DFT results

PBEsol gives the band of the Si-O stretch of OH bonded to Hf and Si (one mode per cell) at the reacting site after the step O-Hf(OMe)3* + H2O → O-Hf(OH)(OMe)2* + MeOH (earlier: Hf(OMe)4 monomer binds at O-H and loses OMe as MeOH) on α-cristobalite SiO2(101) with 4.9 single silanols per nm² (1.6 nm² cell) (remark: such values missed their lab check in r2SCAN+rVV10; the product may have lower forms) a harmonic frequency ω of 832 cm^-1.